Computed values

## AlInPAs (space group R3m), +0.8% biaxial strain in the (11-20) plane
PET-OMat-S (machine-learned potential) results
energy relative to the unstrained cell: 1.343 meV/atom
mean in-plane stress, positive in tension: 1.050 GPa

## rutile GeO2 (space group P42/mnm), +0.8% uniaxial strain along [100]
DFT-LDA results
energy relative to the unstrained cell: 0.281 meV/atom
uniaxial stress, positive in tension: 1.280 GPa

## Si₇C₄Ge₃ (space group Imm2), +3% biaxial strain in the (001) plane, other dimensions held
MACE-MPA-0 (machine-learned potential) results
energy relative to the unstrained cell: 17.71 meV/atom
mean in-plane stress, positive in tension: 6.113 GPa

## InGaAlP3 (space group P3m1), +2% biaxial strain in the (0001) plane, other dimensions held
PET-OMAD-S+D3(BJ) (machine-learned potential) results
energy relative to the unstrained cell: 9.606 meV/atom
mean in-plane stress, positive in tension: 3.471 GPa

## W₂MoGe₃Si₃ (space group I4mm), +2% biaxial strain in the (001) plane
PET-MAD-S 1.6 (machine-learned potential) results
energy relative to the unstrained cell: 14.62 meV/atom
mean in-plane stress, positive in tension: 8.010 GPa

## Ba2ZrTiO6 (space group Pmm2), +1% biaxial strain in the (010) plane, other dimensions held
rigid-ion Morse (force field) results
remark: doubtful
energy relative to the unstrained cell: 3.372 meV/atom
mean in-plane stress, positive in tension: 3.785 GPa

## CaF2-type CoSi₂, -1.5% biaxial strain in the (110) plane
GFN1-xTB (tight binding) results
energy relative to the unstrained cell: 4.582 meV/atom
mean in-plane stress, positive in tension: -3.903 GPa

## CdTe, +1.5% biaxial strain in the (001) plane, other dimensions held
DFT-LDA results
energy relative to the unstrained cell: 4.392 meV/atom
mean in-plane stress, positive in tension: 1.350 GPa

## ScGaAl₂N₄ (space group Cm), +1.6% biaxial strain in the (010) plane
DFT (PBEsol) results
energy relative to the unstrained cell: 6.100 meV/atom
mean in-plane stress, positive in tension: 5.192 GPa

## Al₂PAs (space group R3m), +4.5% biaxial strain in the (0001) plane, other dimensions held
DFT-LDA results
energy relative to the unstrained cell: 48.82 meV/atom
mean in-plane stress, positive in tension: 7.461 GPa

## Co₄GeSi₃ (space group R3), -1% biaxial strain in the (0001) plane
MACE-MPA-0 (machine-learned potential) results
energy relative to the unstrained cell: 3.109 meV/atom
mean in-plane stress, positive in tension: -4.544 GPa

## Pt₈GeSi₇ (space group Cm), +1% biaxial strain in the (010) plane
PET-OMAD-S (machine-learned potential) results
energy relative to the unstrained cell: 1.736 meV/atom
mean in-plane stress, positive in tension: 1.843 GPa

## GeSiO4 (space group Pmn21), +1.5% shear strain between [001] and [100]
CHGNet 0.3.0 (machine-learned potential) results
energy relative to the unstrained cell: 0.830 meV/atom
shear stress: 2.011 GPa

## monoclinic Cr₃Se₄, -2% uniaxial strain along [010]
MACE-MPA-0 (machine-learned potential) results
energy relative to the unstrained cell: 2.349 meV/atom
uniaxial stress, positive in tension: -1.873 GPa

## Pb₂GaSbO₆ (space group P4/mmm), -2% biaxial strain in the (100) plane
DFT (PBE) results
energy relative to the unstrained cell: 9.964 meV/atom
mean in-plane stress, positive in tension: -6.112 GPa

## Si2AsP, sheet, +1% biaxial strain in its plane
SevenNet-l3i5 (machine-learned potential) results
energy relative to the unstrained cell: 1.507 meV/atom
mean in-plane stress, positive in tension: 0.747 N/m

## Zn2SnGeO6 (space group R3), +0.75% biaxial strain in the (0001) plane
r2SCAN meta-GGA results
remark: doubtful: it includes the strain energy of another functional's geometry
energy relative to the unstrained cell: 7.159 meV/atom

## zinc-blende ZnS (space group F-43m), -1.5% biaxial strain in the (001) plane
DFT (PBE) results
energy relative to the unstrained cell: 3.295 meV/atom
mean in-plane stress, positive in tension: -1.405 GPa

## Fe₄Co₅Pt (space group Cmmm), -1% uniaxial strain along [001]
EAM (force field) results
energy relative to the unstrained cell: 0.618 meV/atom
uniaxial stress, positive in tension: -1.689 GPa

## CoPd (space group Pm), +6.75% shear strain between [001] and [010]
PET-OMat-S (machine-learned potential) results
energy relative to the unstrained cell: 10.28 meV/atom
shear stress: 3.562 GPa

## CuI, two-dimensional (2D) nanosheet, +1.5% uniaxial strain in its plane, at right angles to a shortest lattice vector
GFN1-xTB (tight binding) results
energy relative to the unstrained cell: 0.826 meV/atom
uniaxial stress, positive in tension: 0.353 N/m

## Ni4GeSi3 (space group R3), +3% biaxial strain in the (0001) plane, other dimensions held
MACE-MPA-0 (machine-learned potential) results
energy relative to the unstrained cell: 22.48 meV/atom
mean in-plane stress, positive in tension: 9.321 GPa

## MoO₃ (space group Pna2₁), +1.5% shear strain between [001] and [010]
PET-MAD-S 1.6 (machine-learned potential) results
energy relative to the unstrained cell: 0.537 meV/atom
shear stress: 0.829 GPa

## ZrNiAl (space group P-62m), -4.5% biaxial strain in the (0001) plane, other dimensions held
DFT (PBEsol) results
remark: doubtful
energy relative to the unstrained cell: 66.15 meV/atom